| Compound | Space group | Method | low-frequency dielectric constant used as input to AMSET | Effective energy of the polar optical phonons [meV] |
|---|---|---|---|---|
| LiCaN | Pnma | phonons at Γ and the response to a field (r2SCAN) | 12.1 | 64 |